DFT results

CHfNV in P-6m2, in the unit cell of HfNbCN | BLYP (remark: doubtful: the average over energy may be far from the value at the Fermi level itself, and can even change the other way) | density of states within about 0.2 eV of the Fermi energy: 0.236 states/eV per atom
MoSi2-type AlAu2 | DFT-PBEsol | density of states within about 0.2 eV of the Fermi energy: 0.235 states/eV per atom | Fermi velocity averaged over the Fermi surface: 11.59 10⁵ m/s | G_VRH: 30.65 GPa | Young's modulus E in the Hill approximation: 86.26 GPa | second-order elastic constant C11: 165.6 GPa | second-order elastic constant C12: 144.3 GPa
D022 MoNi3 in I4/mmm | DFT (LDA) | density of states within about 0.2 eV of the Fermi energy: 0.756 states/eV per atom | Fermi velocity averaged over the Fermi surface: 3.072 10⁵ m/s
L21 Mn2SiV, P = 7.5 GPa | HISS | density of states within about 0.2 eV of the Fermi energy: 0.527 states/eV per atom | Fermi velocity averaged over the Fermi surface: 3.607 10⁵ m/s
NbW2Mo3 in Amm2 | BEEF-vdW | density of states within about 0.2 eV of the Fermi energy: 0.494 states/eV per atom
MoTi8 in I4/mmm | DFT-HSE06 | density of states within about 0.2 eV of the Fermi energy: 1.287 states/eV per atom
IrLaSr in P3m1 | DFT-HSE06 | density of states within about 0.2 eV of the Fermi energy: 0.418 states/eV per atom | G_VRH: 9.94 GPa | Young's modulus E in the Hill approximation: 26.30 GPa | second-order elastic constant C11: 58.02 GPa | second-order elastic constant C12: 21.22 GPa | second-order elastic constant C13: 13.55 GPa
Al2NiSc in Cmcm | DFT-r2SCAN | density of states within about 0.2 eV of the Fermi energy: 0.384 states/eV per atom